Crystal, System, Method, Remark, Result
the reaction Ru(cyclo[CH2CHCHCHCHCH])(PhEt)* → Ru(PhEt)* + cyclo[CH2CHCHCHCHCH]* on Ru(0001), PhEt: ethylbenzene, harmonic transition-state theory on rev-vdW-DF2, "this method missed its lab check on barriers; only an estimate, as no saddle converged", "log10 of the reverse rate constant in s⁻¹ at 300 °C, per site at unit coverages 3.1"
reaction of NbHCl₄ with H₂ to form NbH₂Cl₃ and HCl in the gas phase, -, PW6B95-D3(BJ)//ωB97X-D3(BJ), the same calculation in ωB97M-V missed its lab check on activation energies, enthalpy barrier at 298 K with respect to the free reactants on the singlet potential energy surface 127.7 kJ mol⁻¹